Computed values

- monoclinic BiBr₃ in P2₁/c, #14, two-dimensional (2D) nanosheet, 2-layer slab: r2SCAN+D3(BJ) average distance from each atom to its closest neighbor 2.877 angstrom, thickness d from the bottommost to the topmost atom 9.808 angstrom, average spacing between neighboring layers 6.465 angstrom
- monoclinic Sc₂Bi₂Sb₂Te₉ in Cm, #8, two-dimensional (2D) nanosheet, number of layers: 1: r2SCAN+D3(BJ) average distance from each atom to its closest neighbor 2.935 angstrom, thickness d from the bottommost to the topmost atom 7.617 angstrom, a 4.225 angstrom, cell length b 22.21 angstrom
- YScRhPt in P4mm, (110) surface, 4.7 Å film: r²SCAN average distance from each atom to its closest neighbor 2.638 angstrom, slab thickness between the outermost nuclei 2.573 angstrom, closest atom–atom distance 2.544 angstrom
- NbRh, (001) film, about 11 Å thick, with V for the outermost Nb: PBEsol average distance from each atom to its closest neighbor 2.600 angstrom, thickness d from the bottommost to the topmost atom 8.779 angstrom, substituent–host NN distance in the slab 2.507 angstrom